{"compound": "ferroelectric Pca2_1 Hf0.5Zr0.5O2(001) film sandwiched between Pd(110) electrodes under short-circuit conditions", "system": "8 cation planes thick, ordered alloy, fcc Pd strained to fit the film, abrupt single-domain model, polarization counted from cubic fluorite, polarized from bottom to top, with one O moved from the film's outermost layer into the electrode at the top interface, one per 79 Å², neutral cell, planes counted from the interface that the polarization points away from", "method": "r2SCAN+rVV10", "remark": "not checked against measurements; an electrode reconstructed; the defect may be spread over several sites", "shift of the local bands in cation layer 1 caused by the defect, measured from the Fermi energy [eV]": -0.17, "shift of the local bands in cation layer 2 caused by the defect, measured from the Fermi energy [eV]": -0.24, "shift of the local bands in cation layer 3 caused by the defect, measured from the Fermi energy [eV]": -0.33, "shift of the local bands in cation layer 4 caused by the defect, measured from the Fermi energy [eV]": -0.41, "shift of the local bands in cation layer 5 caused by the defect, measured from the Fermi energy [eV]": -0.48, "shift of the local bands in cation layer 6 caused by the defect, measured from the Fermi energy [eV]": -0.53}
{"compound": "(0001)-oriented wurtzite Al0.67Sc0.33N between short-circuited titanium-terminated TiN(111) electrodes", "system": "8 cation planes thick, ordered alloy with zigzag chains of the rarer cation, rock-salt TiN strained to fit the film, abrupt single-domain model, polarized from bottom to top, with one N moved from the film's outermost layer into the electrode at the top interface, one per 55 Å², neutral cell, planes counted from the interface that the polarization points away from", "method": "r2SCAN+rVV10", "remark": "not checked against measurements; the electrode is strained by up to 5.6%", "shift of the local bands in cation layer 1 caused by the defect, measured from the Fermi energy [eV]": 0.00, "shift of the local bands in cation layer 2 caused by the defect, measured from the Fermi energy [eV]": -0.06, "shift of the local bands in cation layer 3 caused by the defect, measured from the Fermi energy [eV]": -0.12, "shift of the local bands in cation layer 4 caused by the defect, measured from the Fermi energy [eV]": -0.21, "shift of the local bands in cation layer 5 caused by the defect, measured from the Fermi energy [eV]": -0.30, "shift of the local bands in cation layer 6 caused by the defect, measured from the Fermi energy [eV]": -0.37}